Calculated properties

According to r2SCAN+rVV10, a free-standing (100)-cut membrane of rutile-structured TiO2 (P42/mnm) comprising 6 cationic layers (under +2% biaxial strain, clean surfaces) (remark: not checked against measurements) has an in-plane stress along the 3.01 Å cell edge in the bulk crystal at the same strain (tensile positive) of 9.31 GPa, a σ22 for bulk material strained to match the film (axis 2 in-plane and perpendicular to the 3.01 Å cell edge, tension positive) of 4.54 GPa, an in-plane shear stress along the 3.01 Å cell axis (absolute value, bulk reference at the same strain) of 0.14 GPa, a tensile (+) or compressive (−) surface stress along the cell's 3.01 Å axis of 1.16 N/m, a surface stress perpendicular to the 3.01 Å cell edge (tensile positive) of -2.42 N/m and a surface shear stress magnitude along the 3.01 Å cell vector of 0.04 N/m.